DD-PBE0 on HSE06 geometries predicts that a Zn_Ge center in tetragonal germanium(IV) oxide (charge 0, spin 1, about Cs symmetry) has a total spin population on the Ge atoms of -0.04 electrons, a total spin population on the O atoms of 1.87 electrons and a total spin population on the Zn atoms of 0.17 electrons.
hybrid DFT (HSE06) predicts that the (Ge_Y + N_O) complex in bixbyite yttrium sesquioxide (charge -1, spin 1/2, on the Y site with 6 O at a mean 2.28 Å, about C1 symmetry) (remark: this charge is never the stable one) has a total spin population on the Ge atoms of 0.47 electrons, a total spin population on the N atoms of 0.16 electrons, a total spin population on the O atoms of 0.33 electrons and a total spin population on the Y atoms of 0.04 electrons.
r2SCAN on HSE06 geometries gives a Re_Si center in zinc blende SiGe (an ordered alloy, charge 0, spin 1/2, about D2d symmetry) a total spin population on the Ge atoms of -0.03 electrons, a total spin population on the Re atoms of 0.88 electrons and a total spin population on the Si atoms of 0.14 electrons.